PBE0-D3(BJ)/SMD//B3LYP-D4 with no outer waters run on the aqueous equilibrium [Pd(H2O)4]²⁺ + C2H4NO2⁻ ⇌ [Pd(C2H4NO2)(H2O)2]⁺ + 2 H2O, ligand, in any protonation state: glycinate (remark: the same calculation in ωB97M-V/SMD missed its lab check; the method's mean absolute error on like measurements is 8.8 log units; a structure keeps a stray imaginary mode) finished: common logarithm of the equilibrium binding constant at 25 °C = 30.0
LAK on r2SCAN geometries run on non-crystalline In–Ga–Zn oxide with [In]:[Ga]:[Zn] = 4:2:3, O atom (bonded to 1 Ga and 2 Zn; 2.64 Å from the defect) at interstitial H (charge +1; as a hydroxyl; nearest metals Zn at 2.5 Å, Zn at 2.5 Å, In at 2.5 Å, Ga at 2.8 Å and Ga at 2.8 Å) (remark: such values missed their lab check; a learned potential made the glass) finished: C_Q (e²qQ/h) of ¹⁷O = 3.86 MHz
rev-vdW-DF2//r2SCAN+rVV10 run on (10-10) surface of fluorinated wurtzite-type ZnO, 11.9 F atoms/nm², reaction Zn* + 2 F* + CO(g) → Zn vacancy + ZnF2(CO)(g) at a top Zn atom (originally bonded to 4 F and 1 O), periodic surface cell, 1.34 nm² in area (remark: not checked against measurements; the surface is metastable, as it has a lower form) finished: ΔE_rxn per atom removed (overall reaction) = 2.03 eV
PBEsol (partly with r2SCAN force constants) + T-matrix and Boltzmann transport run on zinc-blende GeSi, substitutional Zn impurity at the Ge site (Zn_Ge), ordered cell, defect charge -2, scattering by free carriers not included (remark: the same calculation in r2SCAN missed its lab check on dopants that give free carriers; the real, disordered material conducts heat much less well) finished: defect density required to reduce the lattice thermal conductivity by 10% at 300 K = 1.9e+19 per cm³, defect density required to reduce the lattice thermal conductivity by 50% at 300 K = 3.1e+20 per cm³
scalar-relativistic r2SCAN run on lithium–tantalum neutral-atom pair in isolation, lowest electronic state obtained, classical binary collision, repulsive part of the potential only, tantalum on lithium at rest, incident energy in the lab frame (remark: not checked against measurements) finished: Sn at 2707 eV = 405 eV Å², Sn at 8122 eV = 653 eV Å², Sn at 27073 eV = 985 eV Å², Sn at 81220 eV = 1250 eV Å²
r2SCAN run on Al0.75Sc0.25N:Ca (layered hexagonal, planarity enforced, Ca = 18.8% of cations, compensating V_N = 6.25% of N sites), zero stress, one Al27Sc12Ca9N45 special quasirandom structure (SQS) (remark: not checked against measurements) finished: relative energy with respect to the wurtzite phase = 28.8 meV per formula unit
B2GP-PLYP-D3(BJ)//ωB97X-D3(BJ) run on gaseous IrH, name: iridium monohydride (remark: not checked against measurements) finished: vertical ionisation energy (VIE) = 8.82 eV, adiabatic ionization energy = 8.82 eV
HSE06 on r2SCAN geometries run on non-crystalline In–Ga–Zn oxide with [In]:[Ga]:[Zn] = 1:1:2, O atom (bonded to 2 In and 2 Zn; 3.07 Å from the defect) at an O vacancy holding one H (charge +1; as H on metal; the missing O was bonded to 2 In and 2 Zn; nearest metals Zn at 1.9 Å, In at 2.1 Å, In at 2.5 Å, Zn at 3.0 Å and Ga at 3.4 Å) (remark: such values missed their lab check; a learned potential made the glass) finished: C_Q (e²qQ/h) of ¹⁷O = -2.44 MHz
DD-PBE0 run on interstitial O in amorphous Ga-Zn-O with an Ga/Zn atomic ratio of 1/5, at a site where it rests at charge 0 as a peroxide ion, with O bonded to Ga at 1.93 Å, Zn at 2.03 Å, Zn at 2.18 Å, and O bonded to Zn at 2.07 Å, Ga at 2.25 Å (remark: a learned potential made the glass; not checked against measurements, and a related check on crystals missed; a single hole may be bound too weakly; one site in one model) finished: E_CBM - E(0/-) = 1.56 eV, E_CBM - E(-/2-) = 1.81 eV, E(0/-) - E_VBM = 2.03 eV, E(-/2-) - E_VBM = 1.78 eV
rev-vdW-DF2//r2SCAN+rVV10 run on non-crystalline HfO2 with 6.7 surface OH groups per square nanometer, reaction O-H* + HfCp2Me2 → O-Hf(C5H5)2Me* + CH4 (HfCp2Me2 = bis(cyclopentadienyl)dimethylhafnium) at a full inhibitor layer of acetylacetone (enol) (bound by Hacac + OH* → C5H7O2* + H2O; 3.3 per nm²), less one molecule per cell,, 1.19 nm² of surface per supercell (remark: not checked against measurements; one patch of a glass that a learned potential made) finished: adsorbed-product state energy with respect to the isolated reactants = 0.79 eV
ωB97M-V/SMD//B3LYP-D4 run on oxidation of SiH(SiH3)2-SiH3 (a cluster analogue of silicon) at its Si-Si linkage by H2O2 plus HF in aqueous media, 3 extra explicit H2O, preassociated etchant at 1 mol/L, multistep oxidation (remark: this method missed its lab check) finished: Gibbs free energy of the reactant complex relative to the separated reactants at 25 °C = 30.1 kJ/mol, ΔG(separated reactants → TS1) for Si-O formation with 4 H transfers at 25 °C = 110.4 kJ/mol, intermediate Gibbs free energy w.r.t. reactants at infinite separation (unbroken bond, 25 °C) = 104.8 kJ/mol, Gibbs free energy of TS2 (Si–O bond formation, Si–Si and O–O bond cleavage, 2 H transfers) relative to the separated reactants at 25 °C = 124.2 kJ/mol, G_rel of the product complex (25 °C, reference: infinitely separated reactants) = -456.5 kJ/mol
RPBE ΔSCF on r2SCAN+rVV10 geometries run on bare cubic TaN(100), distorted, surface Ta atom (bonded to 5 N, and to O of the adsorbate; 0.6 Å below the adsorbate-free surface's top heavy atom; one of 2 alike) beside intact adsorbed acetic acid, coverage 0.65 per nm² (remark: its lab check passed, but had no case like this; the thin slab distorts; the surface is metastable, as it has a lower form; the slab is probably too thin, so it may be 0.4 eV off; at best metastable, as a reacted form is lower) finished: Ta 4f7/2 core-level shift with respect to the substrate line = -0.11 eV
r2SCAN run on wurtzite gallium nitride (space group P63mc, hexagonal), Ir at an interstitial site (Ir_i), overall spin moment 0 μB when the defect charge is +3, 1 μB when it is +2, metastable arrangement when it is +2 (remark: one charge is never the lowest (negative U); the carrier changes its orbital on the way; such barriers missed their lab check, and real ones can be far lower) finished: electron capture barrier from Marcus theory (initial charge state +3) = 0.02 eV, ΔEb for hole capture, q = +2 (classical, from potential energy curves along the configuration coordinate) = 0.00 eV, activation barrier for capture of a hole at charge +2, Marcus model = 0.01 eV
one-shot HSE06 on r2SCAN+rVV10 orbitals and geometries run on free-standing (101) slab of tetragonal (P42/nmc) ZrO2 with 6 cation layers, Miller indices based on a 3.6 × 3.6 × 5.2 Å unit cell, unpassivated, 2 La_Zr + 1 V_O per 45 Å² cell, La in the first subsurface cation layer (remark: the same calculation in r2SCAN+rVV10 missed its lab check; the doped film is only metastable; the doped film is only metastable with the dopants in the middle) finished: dopant segregation energy (mid-film reference, negative when segregation is favored) = -0.407 eV per La
r2SCAN run on sapphire (alumina), substitutional P impurity at the Al site (P_Al), spin state with total moment 0 μB for defect charge +2 and 1 μB for defect charge +1 (remark: one charge is never the lowest (negative U)) finished: total mass-weighted distortion ΔQ (+2/+1) = 3.01 amu^½ Å, largest atomic displacement between the +2 and +1 charge states = 0.32 Å
HSE06 run on free-standing GaSe monolayer with Bi at the Ga site (remark: such values missed their lab check) finished: E(-/2-) - E_VBM = 3.13 eV, E_CBM - E(-/2-) = -0.28 eV, vacuum-referenced (-1/-2) charge transition level = -3.18 eV